According to ωB97M-V//ωB97X-D3(BJ), the gas-phase dissociation BCl(NMe3) → BCl + NMe3 (remark: not checked against measurements) has a 0 K bond dissociation energy of 0.51 eV. According to r2SCAN+rVV10, the reaction Si-O + H2S → Si-SH + H-O of one molecule with one Si-O bond in vitreous SiO2 (at one 1.61 Å bond picked as typical, with the attacked Si bonded to 4 O, and the leaving O to 2 Si at an angle of 158° to the bond, with the molecule beside it, before it reacts) (remark: a learned potential made the glass) has an internuclear distance r between the attacked silicon and the leaving oxygen of 1.60 angstrom, a distance between the attacked Si and the S of the molecule of 6.50 angstrom, a distance between the attacking molecule's sulfur and the transferring hydrogen of 1.34 angstrom and a d(O_leaving–H_transferred) of 5.74 angstrom. At the r2SCAN+rVV10 level, wurtzite ZnO(10-10) (initially clean) at a coverage of 0.7 HBr/nm² (1.34 nm² cell) shows a surface-modification-induced change in vacuum level relative to the electrostatic potential at the slab center of 0.11 eV. According to r2SCAN ΔSCF, the O_i-C_Ge associate in alpha-germanium (at the measured lattice, charge 0, atom: Ge with 1 O at 1.77 Å, 1 C at 2.05 Å and 2 Ge at 2.49 Å, 1.8 Å from the defect) (remark: such values missed their lab check; one k-point can split like atoms by about 0.3 eV; it made Ge-O's shifts about four times too small) has a binding-energy shift of the Ge 2p photoemission peak from its position in the defect-free material of 0.55 eV. At the ωB97M-V//r2SCAN+rVV10 level, benzaldehyde adsorbed on amorphous Al2O3 with 7.2 OH per nm² (coverage 0.90 per nm², intact) (remark: not checked against measurements; one small patch, and a learned potential made the glass; the surface is metastable, as it has a lower form) shows an adsorption energy (negative if bound) of -1.23 eV. At the RPBE level, migration of the Ag_Ir–V_Ir pair in face-centered cubic iridium (path: the lowest for long-range travel) shows a migration energy ΔE_m of 2.53 eV. At the transition-state theory on ωB97M-V//r2SCAN+rVV10 level, the reaction Si3H8(g) + H* → SiH3* + Si2H6(g) (exchange with a surface group; the molecule's Si atom gives one of its own H atoms to the leaving group, and takes the surface's) at a surface Si atom on strained Si0.75Ge0.25(001)-(2×1):H, lattice-matched in plane to Si (strain −1.0%) (2.36 nm² cell) (remark: not checked against measurements; one random arrangement of the alloy) shows a log10 of the rate constant in s⁻¹ from the adsorbed state at 800 °C of 3.8 and a log10 of the rate constant in s⁻¹ from the adsorbed state at 1000 °C of 5.3. At the r2SCAN+SOC + Boltzmann transport with a constant mean free path level, tetragonal TaRu (r2SCAN structure) (remark: the same calculation in r2SCAN missed its lab check; the lattice has imaginary phonons at 295 K in one or more functionals; the mean Hall coefficient's sign depends on the scattering that is assumed) shows a weak-field ordinary Hall coefficient at 295 K with the magnetic field along the a axis of -0.469 ×10⁻¹⁰ m³/C, a low-field ordinary Hall coefficient R_H at 295 K for B ∥ c of -1.04 ×10⁻¹⁰ m³/C and a directionally averaged low-field Hall coefficient R_0 at T = 295 K of -0.661 ×10⁻¹⁰ m³/C.